First-principles data

* SnIrCa, (100)-oriented slab, thickness t ≈ 11 Å (ordered-cell indices), La substitution at the outermost Ca sites: rVV10 calculated electronic band gap 0.00 eV
* InTi3N in Cmmm: DFT (r2SCAN) lattice parameter along the a axis 8.446 Å, b lattice parameter 11.71 Å, unit-cell parameter c 3.089 Å
* Sc6WSb2 in P-62m, (10-10) surface, 13.1 Å film: mBEEF electron affinity χ 3.12 eV
* Y3Ca5S8 in R-3m: DFT (r2SCAN) lattice parameter along the a axis 7.917 Å, unit-cell parameter c 19.53 Å
* Ga3InP3Sb in Pm: DFT (r2SCAN) cell volume per atom 23.7 Å^3/atom
* Mo4BSi in P4/mcc: r²SCAN+SOC density of states within about 0.4 eV of the Fermi energy 0.667 states/eV per atom
* SnPb3Se2Te2 in Cm: DFT (LDA) (remark: doubtful) hole effective mass (harmonic mean over directions) 0.194 m_0
* In3Ga3Al2P8 in P222, B substituting for Al, 1 in 4: hybrid DFT (HSE06) calculated max. energy gap near E_F 2.052 eV, calculated ε(lowest unoccupied) − ε(highest occupied) 2.052 eV
* Ba2Mg6In in C2/m, (100) surface, 21.2 Å film: DFT (r2SCAN) (remark: doubtful) density of states within about 0.2 eV of the Fermi energy 0.574 states/eV per atom
* Hg2STe in P-4m2, antimony-on-tellurium substitution (SbTe), site fraction 1/8: DFT (PBEsol) substitutional energy 0.89 eV
* Rb3LuP2O8 in P-3m1, neutral Rb vacancy (7-fold site), 42-atom cell: DD-RSH-CAM cell spin magnetic moment 1 μB
* 6R-tantalum(IV) selenide, tin-on-tantalum substitution (SnTa) (site 2 of 2), site fraction 1/8: rMS-RPBEl density of states within about 0.4 eV of the Fermi energy 0.475 states/eV per atom
* HfZr3Co4Ni4Zn4 in P-43m: MS-B86bl (remark: doubtful: it includes the strain energy of another functional's geometry) ΔH_f -0.32 eV atom⁻¹
* Cu3Au-type InNi3, (311) facet, 4.4 Å thick film: DFT (r2SCAN) net spin moment 0.32 μ_B/atom
* ZnVO3 in Cmcm: DFT (PBEsol) ΔH_f -2.01 eV atom⁻¹
* Cu2AgCa2 in C2/c, (010) facet, 11.1 Å thick film: r²SCAN+D3(BJ) E_surf 1.06 J m-2